Calculated properties

[rVV10] Mg2GeSiN4 in Pc: hole mass (harmonic mean over directions) = 1.562 m_e